4-layer MoS₂ slab in the AbA-BcB-CaC-AcA configuration, stacking listed bottom to top, anions in uppercase / LDA (remark: not checked against measurements; the LDA lacks long-range dispersion) / interlayer binding energy per interface: 12.74 meV Å⁻²
5-layer stack of BN in Ab Ca Ab Ba Ab stacking, stacking listed bottom to top, anions in uppercase / r2SCAN+rVV10 (remark: not checked against measurements) / interlayer binding energy per interface: 21.44 meV Å⁻² / potential step ΔV (upper minus lower vacuum): 4.6 mV / 2D sheet polarization normal to the plane (positive toward the top): 0.041 pC/m
bilayer WS₂ (0° twist, sliding from AbA BcB to AbA CaC), biaxial strain ε = -2%, site order: bottom to top, uppercase = anion / LDA (remark: not checked against measurements; the LDA lacks long-range dispersion) / binding energy between the layers: 11.95 meV Å⁻²